r²SCAN+rVV10 predicts that the reaction O-Ga(NMe2)2* + NH3 → O-Ga(NH2)(NMe2)* + HNMe2 (co-reactant's ligand exchange; following O-H* + Ga(NMe2)3 → O-Ga(NMe2)2* + HNMe2; the grafted Ga is bonded to one O and one OH of the surface) on SiO₂(101) (α-cristobalite, 4.9 single silanols/nm²) (in-plane supercell area of 1.63 nm²) (remark: this method missed its lab check on barriers; a barrierless path may exist; a higher saddle may lie on the way; the saddle covers only a later part of the step) has an intrinsic activation energy (adsorbed state to transition state) of 0.12 eV and an energy of the transition state with respect to the infinitely separated reactants of -0.73 eV.